DFT results

With DFT (r2SCAN), we obtain for cubic Cr₂Al₃Y₃O₁₂ (Ia3̄d) a volume of 11.2 Å³ per atom.

With DFT (r2SCAN), we obtain for rhombohedral ordered IrSb₂.₂₅As₀.₇₅ (R3) a volume of 23.8 Å³ per atom.

With DFT (r2SCAN), we obtain for orthorhombic AgTl₂BrCl₂ (Pnma) a volume of 30.3 Å³ per atom.

Calculations on hexagonal perovskite Ti₄La₄BaO₁₅ with DFT (r2SCAN) yield a volume of 12.4 Å³ per atom.

With r²SCAN+U, we obtain for triclinic W₃Si₂O₁₃ (P1) a volume of 14.4 Å³ per atom.

With DFT (r2SCAN), we obtain for orthorhombic LaTaO₆Te (Pna2₁) a volume of 14.1 Å³ per atom.

With r²SCAN+rVV10, we obtain for hexagonal RhNbGe (P6̄2m) a volume of 15.3 Å³ per atom.

With DFT (LDA), we obtain for cubic antiperovskite TlTi₃N a volume of 14.0 Å³ per atom.